First-principles data

HZO (Pc), complex of titanium substituting for hafnium and hydrogen in an interstitial position, ordered alloy, ground-state structure in each charge state by DD-r2SCAN (remark: not checked against measurements) -> defect relaxation volume for q = 0 -0.3 Å³
loss of one F atom from adsorbed SiF3CH3 to the surface, forming SiF2CH3* and F*, on Si-terminated NiSi2(111) by optB88-vdW//rev-vdW-DF2 (remark: not checked against measurements) -> reaction energy with each species adsorbed separately -0.41 eV
gas-phase ion-pair formation e⁻ + CrCp → Cr⁺ + Cp⁻ + e⁻ by PBE0-D3(BJ)//ωB97X-D3(BJ) (remark: not checked against measurements) -> thermochemical threshold E_th(0 K) 7.60 eV
thermal ALD of Ni2Si on Ni-terminated δ-Ni2Si(100) (axes b < a < c) from NiCp2, then SiHCl3, then H2, doses: 10 Pa for 2 s then 100 Pa for 10 s then 100 Pa for 10 s, with 5 s purges by a mean-field microkinetic model on rev-vdW-DF2 (worse than guessing on published processes) (remark: this model missed its lab check; the model has no sink for the precursor's carbon, so any that stays limits growth; no sign that the precursor is stable; some by-products' volatility is assumed; the precursor may go on decomposing, so the real window may end far lower; the film may be impure; a dose's limit may be the assumed depth at some temperatures) -> upper bound of the ALD temperature window, 50–400 °C scan 400 °C
surface-hydroxylated m-HfO2(-111) (2.3 OH_t and 2.3 OH_br per nm²), Cl atom (in Cl3Hf; bonded to Hf) of the adsorbed product of the step O-H* + HfCl4 → O-HfCl3* + HCl, adsorption density 0.76 nm⁻² by HSE06 ΔSCF on r2SCAN+rVV10 geometries (remark: its lab check passed, but had no case like this; the product may have lower forms) -> BE(Cl 2p3/2) relative to E_vac of the surface prior to adsorption (single-line experimental calibration) 203.81 eV
gas-phase reaction Ga(nPr)3 → GaH(nPr)2 + propene by ωB97M-V//PBE0-D3(BJ) (remark: not checked against measurements) -> reaction enthalpy change, ΔH_rxn (298 K) 104.2 kJ mol⁻¹, Gibbs free energy of reaction at 298 K and 1 bar 47 kJ mol⁻¹, Gibbs free energy of reaction at 500 K and 1 bar 7 kJ mol⁻¹, Gibbs free energy of reaction at 700 K and 1 bar -34 kJ mol⁻¹
bare Ru(0001), RuO4 adsorbed on a full inhibitor layer of CF3COOH (bound by CF3COOH → C2O2F3* + ½ H2; 6.3 per nm²), 1.57 nm² cell by transition-state theory on optB88-vdW//r2SCAN+rVV10 (remark: not checked against measurements; it binds more strongly between the inhibitors; with estimated vibrations) -> 150 °C rate constant for desorption as the intact molecule, as log10(k/s⁻¹) 12.8
free-standing (001) slab of polar orthorhombic (Pca21) HfO2 with 6 cation layers, polarization axis c, 1×2 in-plane supercell with 2 OH⁻ bound to the positively poled face and 2 H⁺ to the negatively poled face, 1 Ti replacing Hf per 52 Å² in the latter's outermost cation layer by LDA on r2SCAN+rVV10 geometries (remark: not checked against measurements) -> solution energy with chemical potentials set by rutile TiO2 and m-HfO2 -0.361 eV per Ti
gas-phase reaction BCl3 + HF → BFCl2 + HCl by CCSD(T)//PBE0-D3(BJ) -> reaction enthalpy change, ΔH_rxn (298 K) -58.9 kJ mol⁻¹
V_O defect in the interface region of a-SiO2 on a-InGaZnO4, interface model 2, 5.4 Å into the amorphous SiO2 from interface 1, total charge 0, reaction: Si-Si + HCl → Si-Cl + H-Si by HSE (remark: one path at one site in one model; may include a change elsewhere in the stack; not checked against measurements) -> activation energy of the forward reaction 1.77 eV, barrier height for the reverse reaction 1.50 eV, ΔE = E_final − E_initial 0.27 eV
amorphous InGaZnO4 of low density (5.53 g/cm³), O atom (bonded to 1 Ga and 3 Zn; 3.13 Å from the defect) at interstitial H (charge -1; as a hydroxyl; nearest metals Ga at 2.2 Å, Zn at 2.4 Å, In at 2.7 Å, Ga at 2.8 Å and Zn at 2.9 Å) by r²SCAN (remark: such values missed their lab check; a learned potential made the glass; metals trap two of the electrons, and in HSE06 such forms are almost never as stable as charge +1; includes a lasting rearrangement of the glass; the sign means little, as η is near 1) -> ¹⁷O NMR quadrupolar coupling parameter C_Q -2.69 MHz, electric field gradient asymmetry parameter 0.96
the gas-phase reaction CrCp2 + NH3 → CrCp(NH2) + CpH by transition-state theory on r2SCAN-D4//PBE0-D3(BJ) (remark: not checked against measurements; a ground state's spin is unsure; the products need a change of spin; the barrier from the reactants' complex may be much higher) -> base-10 logarithm of the per-molecule reaction rate in s⁻¹ at 200 °C and p(co-reactant) = 100 Pa -13.3, base-10 logarithm of the per-molecule reaction rate in s⁻¹ at 300 °C and p(co-reactant) = 100 Pa -10.6, base-10 logarithm of the per-molecule reaction rate in s⁻¹ at 400 °C and p(co-reactant) = 100 Pa -8.6